crystal  symmetry  case  functional  remark  result
methylated a-SiO₂ representing SiOCH, with surface densities of 2.8 nm⁻² for Si-CH₃ and 1.4 nm⁻² for OH  -  reaction OH* + pyrrole → NC4H4* + H2O, 1.45 nm² supercell, gas pressure 10 Pa  transition-state theory on optB88-vdW//r2SCAN+rVV10  r2SCAN+rVV10 missed its lab check on sticking probabilities; one patch of a glass that a learned potential made; the slab may have a lower form  log10 of the net turnover frequency in s⁻¹ at 150 °C, neglecting competing reactions -14.6; log10 of the net turnover frequency in s⁻¹ at 250 °C, neglecting competing reactions -11.8; log10 of the net turnover frequency in s⁻¹ at 350 °C, neglecting competing reactions -10.0; log10 of the net turnover frequency in s⁻¹ at 450 °C, neglecting competing reactions -8.6
Nb₇As₄  C2/m, no. 12  relaxed using the r2SCAN functional, b the shortest axis and a the longest  r2SCAN+SOC + Boltzmann transport with a constant mean free path  not checked against measurements  transverse orbital magnetoresistance Δρ/ρ at Bλ = 100 T nm (averaged over three axes) 5.4 %; transverse orbital magnetoresistance Δρ/ρ at Bλ = 1000 T nm (averaged over three axes) 110 %; orbital Δρ∥/ρ0 averaged over three axes at Bℓ = 100 T·nm 3.1 %; orbital Δρ∥/ρ0 averaged over three axes at Bℓ = 1000 T·nm 50 %
native oxide of tungsten, modeled as amorphous WO₃ with 4.1 OH per nm²  -  bis(acetylacetonato)dicarbonylruthenium adsorbed, simulation cell cross-section 1.46 nm²  transition-state theory on HSE06-D3(BJ)//r2SCAN+rVV10  not checked against measurements; one patch of a glass that a learned potential made  Arrhenius activation energy of molecular desorption at 250 °C 1.16 eV; 150 °C rate constant for desorption as the intact molecule, as log10(k/s⁻¹) 6.5; 250 °C rate constant for desorption as the intact molecule, as log10(k/s⁻¹) 9.2; 350 °C rate constant for desorption as the intact molecule, as log10(k/s⁻¹) 11.0; 450 °C rate constant for desorption as the intact molecule, as log10(k/s⁻¹) 12.2
Ru₂Al₃  I4/mmm, no. 139  Ru–Al vacancy pair  RPBE + transition-state theory with r2SCAN vibrations  the same calculation in r2SCAN missed its lab check on diffusion in compounds; uses lower magnetic states in which it wasn't relaxed  log₁₀(Dd / cm² s⁻¹) of the defect itself at 300 °C, perpendicular to the c axis -15.4
pair of neutral O and Cd atoms in vacuum  -  pair energy minus the sum of the isolated-atom energies, lowest state found  scalar-relativistic PBE0  not checked against measurements  pair potential V(r) at r = 1.1 Å 33.37 eV; pair potential V(r) at r = 1.2 Å 19.85 eV; pair potential V(r) at r = 1.3 Å 11.32 eV; pair potential V(r) at r = 1.4 Å 5.999 eV; pair potential V(r) at r = 1.5 Å 2.756 eV; pair potential V(r) at r = 1.6 Å 0.875 eV
wurtzite gallium(III) nitride  P6₃mc, no. 186  Sn(Ga) center, under the most favourable growth conditions for the dopant, Δμ_Sn = 0 eV and Δμ_Ga = -0.27 eV relative to the elemental phases  r2SCAN with HSE06 band edges + a hydrogenic model with r2SCAN's band mass  not checked against measurements  E_form at the VBM (q = 0) 2.84 eV
Cl atom loss from gaseous OsOCl₃ to form OsOCl₂  -  -  PBE0-D3(BJ)//ωB97X-D3(BJ)  not checked against measurements  BDE(0 K) 2.67 eV
second transition state in the aqueous cleavage of the Si-O bond of Si(OH)2-O in the ring Si(OH)2O(Si(OH)2O)3 (a cluster model of SiO2) by water (helped by H3PO4)  -  3 further explicit waters, etchant at 1 mol/L, associative path; at this point: Si-O breaks and 3 H transfers  ωB97M-V/SMD//B3LYP-D4  -  bond order (Wiberg) of the Si–O linkage to the departing fragment 0.37; charge of the central Si in Knizia's intrinsic atomic orbital scheme 1.90 e; IAO charge on the leaving O -0.86 e
the aqueous equilibrium C2H3O2S⁻ ⇌ C2H2O2S²⁻ + H⁺  -  ligand, in any protonation state: thioglycolate  ωB97M-V/SMD//B3LYP-D4 with 12 explicit outer waters  the method's mean absolute error on like measurements is 1.1 log units  pKa value at 25 °C 7.7; standard free energy of reaction (ΔG°_r, 25 °C) 44.0 kJ/mol
amorphous oxide of In and Ga in the atomic ratio 3:1  -  O atom (bonded to 2 In and 1 Ga at 1.90 to 2.18 Å), pristine structure from quench run 2  HSE06 on r2SCAN geometries  such values missed their lab check; a learned potential made the glass  electric quadrupole coupling constant C_Q of the O-17 nucleus 4.60 MHz
amorphous HfO2 with 6.7 OH per nm²  -  reaction [C2H3O2]* + Hf(NEtMe)4 → NEtMe* + [C2H3O2]Hf(NEtMe)3* (Hf(NEtMe)4 = tetrakis(ethylmethylamido)hafnium) at a full inhibitor layer of acetic acid (bound by AcOH + OH* → C2H3O2* + H2O; 6.7 per nm²), less one molecule per cell,, 1.19 nm² cell  HSE06-D3(BJ)//r2SCAN+rVV10  not checked against measurements; one patch of a glass that a learned potential made  reaction energy with the products still adsorbed, referenced to the separated reactants 0.65 eV
Si(100)-(2×1), with one H on each dimer atom  -  reaction Hf(MeCp)2Me2 → Hf(MeCp)2Me* + Me* (opening one of the surface's Si-Si bonds; Hf(MeCp)2Me2 = dimethylbis(methylcyclopentadienyl)hafnium), 1.18 nm² cell  r2SCAN+rVV10  a structure isn't fully relaxed; crowded by its periodic images  dTS(Hf–Si) of the bond formed in the reaction 4.12 Å; dTS(C–Si) of the bond formed in the reaction 2.09 Å; dTS(Hf–C) of the bond cleaved in the reaction 2.52 Å; Si-Si distance at the transition state, for a bond that the reaction breaks 2.63 Å; lower bound on the magnitude of the imaginary vibrational frequency at the transition state 45 cm^-1
amorphous phase of InGaZnO₄ (270 K/ps quench)  -  O atom (bonded to 2 Ga and 1 Zn; 3.79 Å from the defect) at interstitial H (charge -1; as H on metal; nearest metals Zn at 1.7 Å, In at 1.8 Å, Ga at 3.0 Å, Zn at 3.0 Å and Ga at 3.5 Å)  LAK on r2SCAN geometries  such values missed their lab check; a learned potential made the glass; usually not the lowest form at this charge  electric quadrupole coupling constant C_Q of the O-17 nucleus -2.46 MHz
rutile TiO2  P42/mnm  Mo on Ti's site  HSE06  -  Mo–O nearest-neighbour bond length for charge +2 1.87 Å; off-center distance of the Mo dopant, charge state +2 0.02 Å; Mo–O nearest-neighbour bond length for charge +1 1.88 Å; off-center distance of the Mo dopant, charge state +1 0.02 Å; Mo–O nearest-neighbour bond length for charge 0 1.98 Å; off-center distance of the Mo dopant, charge state 0 0.00 Å
gas-phase reaction Zn(OtBu)2 + HF → ZnF(OtBu) + tBuOH  -  -  PBE0-D3(BJ)  -  magnitude of the imaginary vibrational frequency at the first-order saddle point 338 cm^-1; dTS(F-H), breaking bond 1.110 Å; dTS(Zn-O), breaking bond 1.865 Å; length of the incipient O-H bond at the first-order saddle point 1.251 Å; length of the incipient Zn-F bond at the first-order saddle point 2.164 Å
W (110), bare  -  full inhibitor layer of iodoethane (bound by EtI → C2H4* + I* + ½ H2), supercell area 1.48 nm², surface density 2.7 molecules per nm²  optB88-vdW//r2SCAN+rVV10  r2SCAN+rVV10 missed its lab check on layers' densities and losses; the first product reacted further  mean ΔE_rxn per molecule -2.69 eV; reaction energy of putting back the most weakly held molecule -2.36 eV
electron-impact ion-pair formation from gas-phase C₂F₃Br yielding CFBr⁺ and CF₂⁻  -  parent molecule: bromotrifluoroethylene  ωB97M-V//ωB97X-D3(BJ)  not checked against measurements  0 K thermochemical threshold energy 13.20 eV
monoclinic (P21/c) Hf0.5Zr0.5O2 with Ga on 6.25% of the cation sites and compensating vacancies on 1.56% of the O sites  -  clamped to the polar phase's (001) plane at +3% biaxial strain, in its own lowest orientation, one quasi-random Hf15Zr15Ga2O63 cell  r2SCAN+rVV10  not checked against measurements  mean static dielectric constant at fixed strain 18.7; static permittivity normal to the film at fixed strain, with its long axis in the film's plane and its twofold axis in the film's plane 20.4; ⟨ε∞⟩ 4.65; smallest principal value of εr^S (static) 16.0; intermediate principal value of the clamped static dielectric tensor 19.3; largest principal static dielectric constant at fixed strain 20.8
Ru (0001), bare  -  reaction RuCpEt(CO)2 → Ru(C5H5)Et(CO)* + CO* (RuCpEt(CO)2 = dicarbonyl(cyclopentadienyl)(ethyl)ruthenium) at a full inhibitor layer of bis(dimethylamino)dimethylsilane (bound by SiMe2(NMe2)2 → SiC6H17N2* + ½ H2; 1.9 per nm²), simulation cell cross-section 1.57 nm²  optB88-vdW//r2SCAN+rVV10  not checked against measurements; an unconfirmed saddle; the inhibitors move aside, over an unknown barrier  saddle-point energy relative to the isolated reactants 0.71 eV; activation energy Ea referenced to the adsorbed state 1.48 eV; transition-state destabilization by the inhibitor (positive if raised), inhibited minus uninhibited surface at their respective best sites 3.27 eV
Nb₃Au₂  I4/mmm, no. 139  at the r2SCAN equilibrium geometry  r2SCAN+SOC  -  Sharvin conductance per unit area through the (001) plane 0.450 ×10¹⁵ S/m²; Sharvin conductance per unit area through the (100) plane 0.657 ×10¹⁵ S/m²; Sharvin conductance per unit area through the (110) plane 0.651 ×10¹⁵ S/m²; Sharvin conductance per unit area through the (101) plane 0.650 ×10¹⁵ S/m²; Sharvin conductance per unit area through the (111) plane 0.649 ×10¹⁵ S/m²
β-silicon nitride  -  Ptᵢ center, charge -1, spin 1/2, about C3h symmetry, nucleus: Si with 4 N at 1.73 to 1.74 Å, 6.06 Å from the atom with the most spin, mean of 6 alike  HSE06  this charge is never the stable one  Voronoi spin population of the atom 0.000 electrons
gas-phase reaction POCl3 + H2O → POCl2(OH) + HCl  -  -  ωB97M(2)//PBE0-D3(BJ)  not checked against measurements  ΔrH(298 K) -44.5 kJ/mol
zinc-blende silicon carbide  -  Fᵢ center, charge state +1  PBEsol (partly with r2SCAN force constants) + T-matrix  not checked against measurements; the defect's scattering is probably a little low; a weak resonance can come from the cell's size; from a small supercell, whose images affect the defect strongly; rough, as an atom is too loosely held to be harmonic  resonance frequency for phonon scattering 2.8 THz
3R-molybdenum(IV) sulfide  -  Siᵢ center  r2SCAN+rVV10 with HSE06 band edges  a further charge may be stable; a lower state may be missing  most positive thermodynamically stable charge state 2 e; lowest value of q among the stable charge states 0.00 e